DFT results

| compound | symmetry | case | method | remark | result |
|---|---|---|---|---|---|
| Al₄NiSi₂Y₂ | No. 139 | (001) facet, 9.5 Å slab | DFT-PBEsol | - | density of states within about 0.2 eV of the Fermi level 0.679 states/eV per atom |
| MgYAg6 | C2/m | Hf substituting for Y, 1 in 4 | rev-vdW-DF2 | - | density of states within about 0.4 eV of the Fermi level 0.369 states/eV per atom |
| C₄Hf₂NbV | No. 12 | (010) facet, 7.9 Å slab | DFT-PBEsol | - | mean distance to the nearest neighbour 2.087 Å; distance between the film's outermost nuclei 6.273 Å; shortest distance between two atoms 1.943 Å |
| AlBa₂Mg₃ | No. 166 | neutral native magnesium interstitial, vs. pure elements, 24 atoms/cell | SCAN | doubtful: it includes the strain energy of another functional's geometry | formation energy 0.49 eV |
| TiMoSe4 | C2/m | sheet, 1 layer | rVV10 | - | cleavage energy 0.46 J/m2 |
| TaAgS2 | P63/mmc | (10-10) surface, 8.5 Å film | hybrid DFT (HSE06) | doubtful: it includes the strain energy of another functional's geometry | surface energy 1.07 J/m2 |
| Ba₂Nb₅O₉ | No. 123 | lanthanum substituting for barium, sublattice concentration 1/4 | DFT-PBEsol | - | density of states within about 0.4 eV of the Fermi level 0.265 states/eV per atom |
| Ti4Nb2Mo | - | (001) film, about 12 Å thick ({11-20} on the underlying hexagonal axes), with Ta for the outermost Nb | DFT-PBEsol | - | work function 4.09 eV |
| AuBa₂In₄Pd₃ | No. 21 | - | DFT (r2SCAN) | - | density of states within about 0.4 eV of the Fermi level 0.533 states/eV per atom |
| full-Heusler GaNbNi₂ | - | (110) facet, 6.3 Å slab | DFT-PBEsol | - | surface energy 2.11 J/m2 |
| ordered Rb₀.₇₅K₀.₂₅CO | No. 38 | - | DFT-PBEsol | - | formation energy -0.86 eV/atom |
| ordered BaMg₂Sb₀.₅As₀.₅Bi | No. 8 | - | DFT-PBEsol | doubtful | mean electron effective mass 0.32 m_e |